DFT results

amorphous Ga2O3, Ga atom (bonded to 5 O; 2.00 Å from the defect) at an O vacancy (charge +2; the missing O was bonded to 3 Ga; nearest metals Ga at 1.7 Å, Ga at 2.0 Å, Ga at 2.8 Å, Ga at 3.3 Å and Ga at 3.3 Å)
functional: LAK on r2SCAN geometries
remark: such values missed their lab check; a learned potential made the glass; includes a lasting rearrangement of the glass
C_Q(⁷¹Ga): 25.6 MHz

amorphous GaZnO_x (Ga/Zn = 5/1), Ga atom (neighbours O at 1.81, 1.83 and 1.83 Å; H at 1.62 Å; nearest metal Ga at 2.93 Å; 1.62 Å from the defect) at an O vacancy holding one H (charge +1; as H on metal; the missing O was bonded to 3 Ga; nearest metals Ga at 1.6 Å, Ga at 1.9 Å, Ga at 2.3 Å, Ga at 3.2 Å and Ga at 3.6 Å)
functional: r2SCAN
remark: such values missed their lab check; a learned potential made the glass; includes a lasting rearrangement of the glass
C_Q(⁷¹Ga): -15.6 MHz
η (EFG): 0.82

amorphous GaZnO_x (Ga/Zn = 1/1), Ga atom (bonded to 4 O; 3.42 Å from the defect) at an O vacancy holding one H (charge +1; as H on metal; the missing O was bonded to 1 Ga and 2 Zn; nearest metals Zn at 1.7 Å, Zn at 2.0 Å, Ga at 2.9 Å, Ga at 3.0 Å and Ga at 3.4 Å)
functional: r2SCAN
remark: such values missed their lab check; a learned potential made the glass
C_Q(⁷¹Ga): 9.6 MHz
η (EFG): 0.19

amorphous In-Ga-Zn oxide (In:Ga:Zn = 1:4:1), Ga atom (bonded to 5 O; to 6 O without the defect; 2.07 Å from the defect) at an O vacancy (charge +2; the missing O was bonded to 1 In and 3 Ga; nearest metals Ga at 2.1 Å, Ga at 2.2 Å, Ga at 2.3 Å, In at 2.5 Å and Ga at 3.1 Å)
functional: LAK on r2SCAN geometries
remark: such values missed their lab check; a learned potential made the glass; includes a lasting rearrangement of the glass
C_Q(⁷¹Ga): -16.9 MHz

a-InGaZnO (In:Ga:Zn = 3:2:1), Ga atom (bonded to 4 O; 3.90 Å from the defect) at an O vacancy holding two H (charge 0; as two H on metals; the missing O was bonded to 1 In, 1 Ga and 1 Zn; nearest metals Ga at 1.8 Å, Zn at 1.9 Å, In at 2.2 Å, Ga at 3.2 Å and Ga at 3.5 Å)
functional: LAK on r2SCAN geometries
remark: such values missed their lab check; a learned potential made the glass
C_Q(⁷¹Ga): 21.9 MHz

amorphous InGaO_x (In/Ga = 1/5), Ga atom (bonded to 4 O; 3.81 Å from the defect) at interstitial H (charge -1; as a hydroxyl; nearest metals Ga at 2.5 Å, In at 2.7 Å, Ga at 2.7 Å, Ga at 2.9 Å and Ga at 2.9 Å)
functional: r2SCAN
remark: such values missed their lab check; a learned potential made the glass; metals trap two of the electrons, and in HSE06 such forms are almost never as stable as charge +1
C_Q(⁷¹Ga): 13.4 MHz
η (EFG): 0.38

amorphous GaZnO_x (Ga/Zn = 1/2), Ga atom (bonded to 4 O at 1.80 to 1.86 Å), defect-free quenched configuration #7
functional: r2SCAN
remark: such values missed their lab check; a learned potential made the glass
C_Q(⁷¹Ga): 14.0 MHz
η (EFG): 0.12

low-density a-InGaZnO4 model with ρ = 4.75 g·cm⁻³, Ga atom (with a share of the trapped electrons; neighbours O at 1.85, 1.88 and 1.89 Å; nearest metal Zn at 2.45 Å; 4.6 Å from the defect) at interstitial H (charge -1; as a hydroxyl; nearest metals Zn at 2.6 Å, Zn at 2.7 Å, In at 3.0 Å, Ga at 3.5 Å and In at 3.8 Å)
functional: r2SCAN
remark: such values missed their lab check; a learned potential made the glass; the structure isn't a minimum in HSE06; metals trap two of the electrons, and in HSE06 such forms are almost never as stable as charge +1; includes a lasting rearrangement of the glass
C_Q(⁷¹Ga): -16.1 MHz
η (EFG): 0.34

amorphous GaZnO_x (Ga/Zn = 2/1), Ga atom (bonded to 4 O; 3.10 Å from the defect) at interstitial H (charge -1; as H on metal; nearest metals Zn at 1.7 Å, Zn at 1.7 Å, Ga at 2.5 Å, Ga at 3.1 Å and Ga at 3.3 Å)
functional: LAK on r2SCAN geometries
remark: such values missed their lab check; a learned potential made the glass; usually not the lowest form at this charge; includes a lasting rearrangement of the glass
C_Q(⁷¹Ga): -17.1 MHz

amorphous InGaO_x (In/Ga = 2/1), Ga atom (bonded to 5 O at 1.87 to 2.07 Å), defect-free quenched configuration #4
functional: r2SCAN
remark: such values missed their lab check; a learned potential made the glass
C_Q(⁷¹Ga): 29.7 MHz
η (EFG): 0.42

amorphous In-Ga-Zn oxide (In:Ga:Zn = 3:1:1), Ga atom (with a share of the trapped electrons; neighbours O at 1.90, 1.91, 2.09 and 2.21 Å; nearest metal In at 2.65 Å; 1.59 Å from the defect) at an O vacancy (charge 0; the missing O was bonded to 1 In and 2 Ga; nearest metals In at 1.5 Å, Ga at 1.6 Å, Ga at 2.4 Å, Zn at 2.7 Å and In at 3.4 Å)
functional: LAK on r2SCAN geometries
remark: such values missed their lab check; a learned potential made the glass
C_Q(⁷¹Ga): 20.7 MHz
η (EFG): 0.12

amorphous In-Ga-Zn oxide (In:Ga:Zn = 1:3:6), Ga atom (bonded to 5 O; 2.46 Å from the defect) at interstitial H (charge +1; as a hydroxyl; nearest metals Zn at 2.3 Å, Zn at 2.4 Å, Ga at 2.5 Å, Zn at 2.6 Å and Ga at 2.7 Å)
functional: LAK on r2SCAN geometries
remark: such values missed their lab check; a learned potential made the glass
C_Q(⁷¹Ga): 13.0 MHz

a-InGaZnO (In:Ga:Zn = 2:1:1), Ga atom (bonded to 4 O; 3.70 Å from the defect) at interstitial H (charge +1; as a hydroxyl; nearest metals Zn at 2.6 Å, In at 2.7 Å, In at 3.0 Å, In at 3.0 Å and In at 3.0 Å)
functional: HSE06 on r2SCAN geometries
remark: such values missed their lab check; a learned potential made the glass; includes a lasting rearrangement of the glass; the sign means little, as η is near 1
C_Q(⁷¹Ga): 12.2 MHz

a-InGaZnO (In:Ga:Zn = 3:1:2), Ga atom (bonded to 4 O; 3.43 Å from the defect) at an O vacancy holding one H (charge -1; as H on metal; the missing O was bonded to 1 In and 2 Zn; nearest metals Zn at 1.8 Å, Zn at 2.0 Å, In at 2.1 Å, In at 3.3 Å and Ga at 3.4 Å)
functional: r2SCAN
remark: such values missed their lab check; a learned potential made the glass; it may ionize in a larger cell; metals trap two of the electrons, and in HSE06 such forms are almost never as stable as charge +1
C_Q(⁷¹Ga): 22.1 MHz
η (EFG): 0.07

amorphous InGaO_x (In/Ga = 1/2), Ga atom (bonded to 6 O; 3.99 Å from the defect) at interstitial H (charge -1; as H on metal; nearest metals Ga at 1.5 Å, Ga at 1.9 Å, Ga at 2.8 Å, In at 3.0 Å and Ga at 3.1 Å)
functional: LAK on r2SCAN geometries
remark: such values missed their lab check; a learned potential made the glass; usually not the lowest form at this charge
C_Q(⁷¹Ga): -23.9 MHz

amorphous GaZnO_x (Ga/Zn = 1/5), Ga atom (bonded to 4 O at 1.82 to 1.88 Å), defect-free quenched configuration #4
functional: HSE06 on r2SCAN geometries
remark: such values missed their lab check; a learned potential made the glass
C_Q(⁷¹Ga): 9.8 MHz

amorphous In-Ga-Zn oxide (In:Ga:Zn = 10:1:1), Ga atom (bonded to 5 O; 3.50 Å from the defect) at interstitial H (charge -1; as H on metal; nearest metals In at 1.8 Å, Zn at 2.7 Å, In at 2.9 Å, In at 3.3 Å and Ga at 3.3 Å)
functional: LAK on r2SCAN geometries
remark: such values missed their lab check; a learned potential made the glass; the structure isn't a minimum in HSE06; usually not the lowest form at this charge
C_Q(⁷¹Ga): 22.9 MHz

a-InGaZnO (In:Ga:Zn = 2:3:1), Ga atom (bonded to 5 O; 3.21 Å from the defect) at an O vacancy holding one H (charge +1; as H on metal; the missing O was bonded to 1 In and 2 Ga; nearest metals Ga at 1.8 Å, In at 1.9 Å, Ga at 2.8 Å, Ga at 3.3 Å and Ga at 3.4 Å)
functional: LAK on r2SCAN geometries
remark: such values missed their lab check; a learned potential made the glass; the sign means little, as η is near 1
C_Q(⁷¹Ga): 8.8 MHz

a-InGaZnO (In:Ga:Zn = 1:3:2), Ga atom (bonded to 4 O; 3.58 Å from the defect) at interstitial H (charge -1; as a hydroxyl; nearest metals Zn at 2.7 Å, Ga at 2.7 Å, Ga at 2.9 Å, In at 2.9 Å and Ga at 3.2 Å)
functional: LAK on r2SCAN geometries
remark: such values missed their lab check; a learned potential made the glass; metals trap two of the electrons, and in HSE06 such forms are almost never as stable as charge +1
C_Q(⁷¹Ga): 23.5 MHz

a-InGaZnO (In:Ga:Zn = 1:2:1), Ga atom (bonded to 5 O at 1.83 to 2.22 Å), defect-free quenched configuration #8
functional: r2SCAN
remark: such values missed their lab check; a learned potential made the glass
C_Q(⁷¹Ga): -20.5 MHz
η (EFG): 0.82

amorphous InGaO_x (In/Ga = 1/1), Ga atom (bonded to 4 O; 2.40 Å from the defect) at interstitial H (charge -1; as a hydroxyl; nearest metals Ga at 2.4 Å, Ga at 2.6 Å, Ga at 2.6 Å, In at 2.7 Å and In at 3.4 Å)
functional: HSE06 on r2SCAN geometries
remark: such values missed their lab check; a learned potential made the glass; metals trap two of the electrons, and in HSE06 such forms are almost never as stable as charge +1
C_Q(⁷¹Ga): 12.8 MHz